rev-vdW-DF2 gives HfZrS4 in P-3m1 (+2.25% biaxial strain in the (0001) plane, other dimensions held) an E(ε) − E(0) of 10.93 meV per atom and a mean in-plane stress (negative in compression) of 3.379 GPa.

HSE06 hybrid DFT gives AgCu4Li5 in Cmmm, #65 (-2.25% axial strain in the [100] direction) (remark: doubtful) an E(ε) − E(0) of 1.580 meV per atom.